DFT results

Within RPBE on rescaled r2SCAN geometries, interstitial F in Ti5Si3 (P63/mcm) (most stable site, F next to 6 Ti, F taken from HF with release of H2) (remark: not checked against measurements) is found to have a solution energy without ZPE correction of -0.73 eV and a solution energy E_sol with r²SCAN ZPE of -0.79 eV.
He at a vacancy trap on the Si sublattice of Mo3Si (Pm-3n) (He coordinated by 2 Mo and 4 Si, one Mo atom displaced from its own site onto the Si sublattice) was studied in DFT-r2SCAN, where its Bader charge on He equals -0.10 e and its volume of the He atom's Bader basin equals 4.9 Å^3.